ωB97M-V//ωB97X-D3(BJ) run on the gas-phase ion-pair formation e⁻ + GaH3(C2H4) → GaH3⁻ + C2H4⁺ + e⁻ (remark: not checked against measurements) finished: thermochemical threshold energy at 0 K = 10.32 eV
r²SCAN-D4//ωB97X-D3(BJ) run on the gas-phase dissociative ionization e⁻ + Ru(Me-amd)2(CO)2 → Ru(Me-amd)2(CO) + CO⁺ + 2 e⁻, Me-amd: N,N'-dimethylacetamidinato (remark: not checked against measurements) finished: thermochemical threshold energy at 0 K = 15.89 eV
CCSD(T)//ωB97X-D3(BJ) run on I⁺ fragment ion production via e⁻ + SnF2I → SnF2 + I⁺ + 2e⁻ in the gas phase (remark: not checked against measurements) finished: thermochemical threshold energy at 0 K = 10.70 eV
B2GP-PLYP-D3(BJ)//ωB97X-D3(BJ) run on gas-phase dissociative ionization e⁻ + Ru(OMe) → Ru + OCH3⁺ (rearranged) + 2 e⁻ (remark: not checked against measurements; an atom's spin-orbit lowering may be too small) finished: thermochemical threshold energy at 0 K = 9.96 eV
PBE0-D3(BJ)//ωB97X-D3(BJ) run on the gas-phase dissociative ionization e⁻ + AlH(NHtBu) → AlH + NHtBu⁺ (rearranged) + 2 e⁻ (remark: not checked against measurements) finished: thermochemical threshold energy at 0 K = 7.80 eV
r²SCAN-D4//ωB97X-D3(BJ) run on gas-phase dissociative electron attachment e⁻ + MgCp(NHMe) → MgCp + NHMe⁻ (remark: not checked against measurements) finished: thermochemical threshold energy at 0 K = 2.63 eV
B2GP-PLYP-D3(BJ)//ωB97X-D3(BJ) run on gas-phase electron-impact dissociative ionization SeH(NH2) + e⁻ → NH2⁺ + SeH + 2e⁻ (remark: not checked against measurements) finished: thermochemical threshold energy at 0 K = 13.35 eV
ωB97M-V//ωB97X-D3(BJ) run on electron-induced heterolytic cleavage MoF3 → MoF2⁺ + F⁻ in the gas phase (remark: not checked against measurements) finished: thermochemical threshold energy at 0 K = 10.78 eV
PBE0-D3(BJ)//ωB97X-D3(BJ) run on the gas-phase dissociative ionization e⁻ + TeS → Te + S⁺ + 2 e⁻ (remark: not checked against measurements) finished: thermochemical threshold energy at 0 K = 13.81 eV
PBE0-D3(BJ)//ωB97X-D3(BJ) run on Cl⁺ fragment ion production via e⁻ + TaF4Cl → TaF4 + Cl⁺ + 2e⁻ in the gas phase (remark: not checked against measurements) finished: thermochemical threshold energy at 0 K = 17.22 eV
CCSD(T)//ωB97X-D3(BJ) run on H⁺ fragment ion production via e⁻ + SiH3O → Si(O)H2 + H⁺ + 2e⁻ in the gas phase, parent molecule: siloxy radical (remark: not checked against measurements) finished: thermochemical threshold energy at 0 K = 14.80 eV
ωB97M-V//ωB97X-D3(BJ) run on the gas-phase dissociative ionization e⁻ + AlCl3(thf) → AlCl2(thf) + Cl⁺ + 2 e⁻, thf: tetrahydrofuran (remark: not checked against measurements) finished: thermochemical threshold energy at 0 K = 18.48 eV
ωB97M-V//ωB97X-D3(BJ) run on gas-phase dissociative ionization e⁻ + BMe2(NSi2H6) → BMe(NSi2H6) + CH3⁺ + 2 e⁻ (remark: not checked against measurements) finished: thermochemical threshold energy at 0 K = 14.16 eV
ωB97M-V//ωB97X-D3(BJ) run on gas-phase dissociative ionization e⁻ + AuMe3(PMe3) → AuMe2(PMe3) + CH3⁺ + 2 e⁻ (remark: not checked against measurements) finished: thermochemical threshold energy at 0 K = 12.21 eV
CCSD(T)//ωB97X-D3(BJ) run on electron-induced heterolytic cleavage GaCl(AsH3) → Ga(AsH3)⁺ + Cl⁻ in the gas phase (remark: not checked against measurements) finished: thermochemical threshold energy at 0 K = 6.55 eV
B2GP-PLYP-D3(BJ)//ωB97X-D3(BJ) run on gas-phase dissociative ionization e⁻ + SnH(OMe)3 → SnH(OMe)2 + OCH3⁺ (rearranged) + 2 e⁻ (remark: not checked against measurements) finished: thermochemical threshold energy at 0 K = 10.45 eV
CCSD(T)//ωB97X-D3(BJ) run on reaction SiHFBr2(g) + e⁻ → SiHFBr⁻(g) + Br(g) (remark: not checked against measurements) finished: thermochemical threshold energy at 0 K = 1.83 eV
PBE0-D3(BJ)//ωB97X-D3(BJ) run on gas-phase dissociative electron attachment e⁻ + EtCOOH → CH3CH2CO2⁻ + H, parent molecule: propionic acid (remark: not checked against measurements) finished: thermochemical threshold energy at 0 K = 1.39 eV
B2GP-PLYP-D3(BJ)//ωB97X-D3(BJ) run on dissociative electron attachment to gas-phase GeCl2I yielding I⁻ and GeCl2 (remark: not checked against measurements) finished: thermochemical threshold energy at 0 K = -2.08 eV
PBE0-D3(BJ)//ωB97X-D3(BJ) run on SiHFCl⁺ + I + 2e⁻ channel in electron ionization of gaseous SiHFClI (remark: not checked against measurements) finished: thermochemical threshold energy at 0 K = 11.36 eV
r²SCAN-D4//ωB97X-D3(BJ) run on gas-phase dissociative electron attachment e⁻ + MgCp(SH) → Mg(SH) + Cp⁻ (remark: not checked against measurements) finished: thermochemical threshold energy at 0 K = 1.74 eV
r²SCAN-D4//ωB97X-D3(BJ) run on the gas-phase dissociative ionization e⁻ + ZrI → Zr⁺ + I + 2 e⁻ (remark: not checked against measurements; includes a large, rough spin-orbit shift; a ground state's spin is unsure; an atom's spin-orbit lowering may be too small) finished: thermochemical threshold energy at 0 K = 10.02 eV
CCSD(T)//ωB97X-D3(BJ) run on the gas-phase dissociative ionization e⁻ + SO2Br2 → SOBr2⁺ + O + 2 e⁻ (remark: not checked against measurements) finished: thermochemical threshold energy at 0 K = 14.22 eV
ωB97M-V//ωB97X-D3(BJ) run on gas-phase dissociative electron attachment e⁻ + WF6(NHMe2) → WF5(NHMe2) + F⁻ (remark: not checked against measurements) finished: thermochemical threshold energy at 0 K = 0.46 eV
CCSD(T)//ωB97X-D3(BJ) run on gas-phase Co(SiH3)⁺ production via e⁻ + Co(SiH3)(CO) → Co(SiH3)⁺ + CO + 2e⁻ (remark: not checked against measurements; a large triples correction) finished: thermochemical threshold energy at 0 K = 9.03 eV
PBE0-D3(BJ)//ωB97X-D3(BJ) run on F⁺ fragment ion production via e⁻ + SnF4(PH3) → SnF3(PH3) + F⁺ + 2e⁻ in the gas phase (remark: not checked against measurements) finished: thermochemical threshold energy at 0 K = 21.96 eV
B2GP-PLYP-D3(BJ)//ωB97X-D3(BJ) run on CH3⁺ + Br + 2e⁻ channel in electron ionization of gaseous CH3Br (remark: this method's mean absolute error is over its lab check's limit) finished: thermochemical threshold energy at 0 K = 12.62 eV
r²SCAN-D4//ωB97X-D3(BJ) run on gas-phase ion-pair formation e⁻ + Al(iPr)Cl2 → Al(iPr)Cl⁺ + Cl⁻ + e⁻ (remark: not checked against measurements) finished: thermochemical threshold energy at 0 K = 8.29 eV
B2GP-PLYP-D3(BJ)//ωB97X-D3(BJ) run on the gas-phase dissociative electron attachment e⁻ + Mo(MeCp)(CO)(NO) → Mo(MeCp)(CO) + NO⁻ (remark: not checked against measurements; a ground state's spin is unsure; spin-contaminated) finished: thermochemical threshold energy at 0 K = 3.87 eV
PBE0-D3(BJ)//ωB97X-D3(BJ) run on dissociative electron attachment to gas-phase SiOBr2 yielding O⁻ and SiBr2 (remark: not checked against measurements) finished: thermochemical threshold energy at 0 K = 3.95 eV
ωB97M-V//ωB97X-D3(BJ) run on gas-phase dissociative electron attachment e⁻ + SiMe3(tBu) → SiMe2(tBu) + CH3⁻ (remark: not checked against measurements) finished: thermochemical threshold energy at 0 K = 3.98 eV
B2GP-PLYP-D3(BJ)//ωB97X-D3(BJ) run on electron-induced heterolytic cleavage MoCl3Br2 → MoCl2Br2⁺ + Cl⁻ in the gas phase (remark: not checked against measurements) finished: thermochemical threshold energy at 0 K = 6.86 eV